Calculations on a B_Si center (site 3 of 4) in rhombohedral ordered Si0.5Ge0.5 (space group R3, rhombohedral) (substitution level 1/24) with LDA (remark: doubtful: it includes the strain energy of another functional's geometry) yield a substitution energy of 0.64 eV.